Computed values

Q: What does r²SCAN give for ScAmO3 [Pnma, No. 62]?
A: The hole mass (along b) is 3.2 m_e, the hole mass (along a) is 3.6 m_e and the hole mass (along c) is 4.9 m_e.

Task: estimate the r²SCAN+rVV10 result for Cs2TlCd2Br7 [I4/mmm, No. 139].
Answer: hole mass (in the ab plane) 2.3 m_e

Task: estimate the r²SCAN+rVV10 result for C8H10N14O4 [P-1, No. 2].
Answer: hole mass (at 19° from the normal to the bc plane) 1.1 m_e, hole mass (at 26° from [011]) 2.6 m_e and hole mass (at 9° from [11−1]) 7.5 m_e

Q: What does r²SCAN give for ordered Sr0.5Ca0.5MgF4 [I-4, No. 82]?
A: The hole mass (in the ab plane) is 12 m_e and the hole mass (along c) is 10 m_e.

Task: estimate the r²SCAN+rVV10 result for Ca4BiAsBr2 [P2/m, No. 10].
Answer: hole mass (along b) 0.24 m_e, hole mass (at 11° from the normal to the bc plane) 3.4 m_e and hole mass (at 11° from c) 5.3 m_e

Q: What does r²SCAN give for AgRhF6 [P-1, No. 2]?
A: The hole mass (at 40° from a) is 1.3 m_e, the hole mass (at 12° from the normal to the ac plane) is 4.2 m_e and the hole mass (at 37° from c) is 6.5 m_e.

Task: estimate the r²SCAN+U result for ZnCoPdO4 [Imma].
Answer: hole mass (along b) 4.4 m_e, hole mass (along a) 5.1 m_e and hole mass (along c) 6.2 m_e

Q: What does r²SCAN give for Ca3Al2P4 [C2/c]?
A: The hole mass (along c) is 0.22 m_e, the hole mass (along b) is 0.71 m_e and the hole mass (along a) is 1.1 m_e.

Q: What does r²SCAN+rVV10 give for MgSnGe2Cl8 [P-1]?
A: The hole mass (at 11° from c) is 0.91 m_e, the hole mass (at 15° from the normal to the ac plane) is 1.7 m_e and the hole mass (at 11° from a) is 3.3 m_e.

Task: estimate the r²SCAN+rVV10 result for Cs2Cd2SeS2 [C2/m, No. 12].
Answer: hole mass (along b) 0.51 m_e and hole mass (at 15° from the normal to the ab plane) 5.9 m_e

Q: What does r²SCAN give for Sr2Cu2CoO2S2 [I4/mmm, No. 139]?
A: The hole mass (in the ab plane) is 1.8 m_e and the hole mass (along c) is 2.8 m_e.

Task: estimate the r²SCAN+U result for Li3MnFeO6 [C2, No. 5].
Answer: hole mass (at 4° from [10−1]) 2.7 m_e, hole mass (along b) 3.5 m_e and hole mass (at 6° from [101]) 5.1 m_e